Calculated properties

We ran HSE on tetragonal Co1 Fe2(110) (I4/mmm, #139) (9.9 Å film) and found that its computed energy gap is 0.00 eV.
We ran HSEsol on an ultrathin sheet of monoclinic Hf2 Se10 Ti2 V1 (C2/m, #12) (1 layer) and found that its computed energy gap is 0.00 eV.
We ran CAM-B3LYP on monoclinic As2 Bi3 Ca3 P1 S3 (Cm, #8) and found that its computed energy gap is 3.79 eV.
When monoclinic Au3 Pd1 Sn6(001) (P21/c, #14) (4.8 Å film) is calculated with HSE, the computed energy gap is 0.00 eV.